DFT results

With r²SCAN + SOC, we obtain for n-type conduction in CuAuS4 in P2/c (remark: The undoped crystal's own electrons and holes change the coefficient by 10 μV/K or more up to 10¹⁸ per cm³ at 300 K, up to 10¹⁹ at 600 K and up to 10²⁰ at 900 K, and the second set's often at heavier doping and lower temperature too. Those values hang on the gap, and on giving electrons and holes the same relaxation time. r2SCAN usually makes a gap too narrow. HSE06 gives these bands a gap of 0.71 eV) a Seebeck coefficient at 900 K (doping 1e+18 per cm³) of -30 μV/K, a Seebeck coefficient at 900 K (doping 1e+19 per cm³) of -56 μV/K, a Seebeck coefficient at 900 K (doping 1e+20 per cm³) of -204 μV/K and a Seebeck coefficient at 900 K (doping 1e+21 per cm³) of -124 μV/K.
Calculations on n-type conduction in Sr2(SeO4)F2 in C2/c with HSE06 + SOC yield a Seebeck coefficient at 900 K (doping 1e+18 per cm³) of -570 μV/K, a Seebeck coefficient at 900 K (doping 1e+19 per cm³) of -373 μV/K, a Seebeck coefficient at 900 K (doping 1e+20 per cm³) of -187 μV/K and a Seebeck coefficient at 900 K (doping 1e+21 per cm³) of -50 μV/K.
With HSE06 + SOC, we obtain for valence-band holes in La3CuSnSe7 in P63 a Seebeck coefficient at 900 K (doping 1e+18 per cm³) of 660 μV/K, a Seebeck coefficient at 900 K (doping 1e+19 per cm³) of 462 μV/K, a Seebeck coefficient at 900 K (doping 1e+20 per cm³) of 266 μV/K and a Seebeck coefficient at 900 K (doping 1e+21 per cm³) of 88 μV/K.
With r²SCAN + SOC, we obtain for n-type conduction in Li8PtO6 in R-3 a Seebeck coefficient at 900 K (doping 1e+18 per cm³) of -830 μV/K, a Seebeck coefficient at 900 K (doping 1e+19 per cm³) of -631 μV/K, a Seebeck coefficient at 900 K (doping 1e+20 per cm³) of -433 μV/K and a Seebeck coefficient at 900 K (doping 1e+21 per cm³) of -233 μV/K.
Calculations on n-type conduction in PtGeO4 in C2/m with HSE06 + SOC yield a Seebeck coefficient at 900 K (doping 1e+18 per cm³) of -652 μV/K, a Seebeck coefficient at 900 K (doping 1e+19 per cm³) of -455 μV/K, a Seebeck coefficient at 900 K (doping 1e+20 per cm³) of -267 μV/K and a Seebeck coefficient at 900 K (doping 1e+21 per cm³) of -138 μV/K.
With HSE06 + SOC, we obtain for n-type conduction in Cs2LiY(BH4)6 in Fm-3 a Seebeck coefficient at 900 K (doping 1e+18 per cm³) of -784 μV/K, a Seebeck coefficient at 900 K (doping 1e+19 per cm³) of -586 μV/K, a Seebeck coefficient at 900 K (doping 1e+20 per cm³) of -387 μV/K and a Seebeck coefficient at 900 K (doping 1e+21 per cm³) of -190 μV/K.
With r²SCAN + SOC, we obtain for n-type conduction in SrSnS3 in Pnma (remark: The undoped crystal's own electrons and holes change the coefficient by 10 μV/K or more up to 10¹⁸ per cm³ at 900 K, and the second set's often at heavier doping and lower temperature too. Those values hang on the gap, and on giving electrons and holes the same relaxation time. r2SCAN usually makes a gap too narrow. HSE06 gives these bands a gap of 1.61 eV) a Seebeck coefficient at 900 K (doping 1e+18 per cm³) of -599 μV/K, a Seebeck coefficient at 900 K (doping 1e+19 per cm³) of -465 μV/K, a Seebeck coefficient at 900 K (doping 1e+20 per cm³) of -270 μV/K and a Seebeck coefficient at 900 K (doping 1e+21 per cm³) of -96 μV/K.
With r²SCAN + SOC, we obtain for holes in Sr3Mg2Cu2Sb4 in P-3m1 (remark: The undoped crystal's own electrons and holes change the coefficient by 10 μV/K or more up to 10¹⁸ per cm³ at 600 K and up to 10¹⁹ at 900 K, and the second set's often at heavier doping and lower temperature too. Those values hang on the gap, and on giving electrons and holes the same relaxation time. r2SCAN usually makes a gap too narrow. HSE06 gives these bands a gap of 0.60 eV) a Seebeck coefficient at 900 K (doping 1e+18 per cm³) of 76 μV/K, a Seebeck coefficient at 900 K (doping 1e+19 per cm³) of 159 μV/K and a Seebeck coefficient at 900 K (doping 1e+20 per cm³) of 126 μV/K.
Calculations on valence-band holes in Na3B3O4(OH)4 in Cc with r²SCAN + SOC (remark: The holes are so heavy that they may hop rather than move in bands, which the calculation assumes) yield a Seebeck coefficient at 900 K (doping 1e+18 per cm³) of 849 μV/K, a Seebeck coefficient at 900 K (doping 1e+19 per cm³) of 650 μV/K, a Seebeck coefficient at 900 K (doping 1e+20 per cm³) of 452 μV/K and a Seebeck coefficient at 900 K (doping 1e+21 per cm³) of 252 μV/K.
With HSE06 + SOC, we obtain for n-type conduction in potassium lanthanum sulfide (KLaS2) in R-3m a Seebeck coefficient at 900 K (doping 1e+18 per cm³) of -687 μV/K, a Seebeck coefficient at 900 K (doping 1e+19 per cm³) of -489 μV/K, a Seebeck coefficient at 900 K (doping 1e+20 per cm³) of -294 μV/K and a Seebeck coefficient at 900 K (doping 1e+21 per cm³) of -120 μV/K.
With HSE06 + SOC, we obtain for electrons in Ba(BrO3)2·H2O in C2/c a Seebeck coefficient at 900 K (doping 1e+18 per cm³) of -745 μV/K, a Seebeck coefficient at 900 K (doping 1e+19 per cm³) of -546 μV/K, a Seebeck coefficient at 900 K (doping 1e+20 per cm³) of -348 μV/K and a Seebeck coefficient at 900 K (doping 1e+21 per cm³) of -154 μV/K.
With HSE06 + SOC, we obtain for electrons in Li3IrH6 in Pnma a Seebeck coefficient at 900 K (doping 1e+18 per cm³) of -618 μV/K, a Seebeck coefficient at 900 K (doping 1e+19 per cm³) of -420 μV/K, a Seebeck coefficient at 900 K (doping 1e+20 per cm³) of -228 μV/K and a Seebeck coefficient at 900 K (doping 1e+21 per cm³) of -77 μV/K.
With HSE06 + SOC, we obtain for n-type conduction in Ba2As6O11 in P1 a Seebeck coefficient at 900 K (doping 1e+18 per cm³) of -754 μV/K, a Seebeck coefficient at 900 K (doping 1e+19 per cm³) of -556 μV/K, a Seebeck coefficient at 900 K (doping 1e+20 per cm³) of -357 μV/K and a Seebeck coefficient at 900 K (doping 1e+21 per cm³) of -155 μV/K.
With r²SCAN + SOC, we obtain for valence-band holes in BiAsTeSe2 in R3m (remark: The undoped crystal's own electrons and holes change the coefficient by 10 μV/K or more up to 10¹⁸ per cm³ at 300 K, up to 10¹⁹ at 600 K and up to 10²⁰ at 900 K, and the second set's often at heavier doping and lower temperature too. Those values, of which some even have their sign reversed, hang on the gap, and on giving electrons and holes the same relaxation time. r2SCAN usually makes a gap too narrow. HSE06 gives these bands a gap of 0.24 eV) a Seebeck coefficient at 900 K (doping 1e+18 per cm³) of -26 μV/K, a Seebeck coefficient at 900 K (doping 1e+19 per cm³) of 62 μV/K, a Seebeck coefficient at 900 K (doping 1e+20 per cm³) of 262 μV/K and a Seebeck coefficient at 900 K (doping 1e+21 per cm³) of 130 μV/K.
Calculations on n-type conduction in mercuric sulfide (HgS) in P63/m with r²SCAN + SOC (remark: The undoped crystal's own electrons and holes change the coefficient by 10 μV/K or more up to 10¹⁸ per cm³ at 300 K, up to 10¹⁹ at 600 K and up to 10¹⁹ at 900 K, and the second set's often at heavier doping and lower temperature too. Those values hang on the gap, and on giving electrons and holes the same relaxation time. r2SCAN usually makes a gap too narrow. HSE06 gives these bands a gap of 0.67 eV) yield a Seebeck coefficient at 900 K (doping 1e+18 per cm³) of -55 μV/K, a Seebeck coefficient at 900 K (doping 1e+19 per cm³) of -97 μV/K and a Seebeck coefficient at 900 K (doping 1e+20 per cm³) of -65 μV/K.
With r²SCAN + SOC, we obtain for valence-band holes in Ca3Ga2P4 in C2/c a Seebeck coefficient at 900 K (doping 1e+18 per cm³) of 535 μV/K, a Seebeck coefficient at 900 K (doping 1e+19 per cm³) of 340 μV/K, a Seebeck coefficient at 900 K (doping 1e+20 per cm³) of 166 μV/K and a Seebeck coefficient at 900 K (doping 1e+21 per cm³) of 72 μV/K.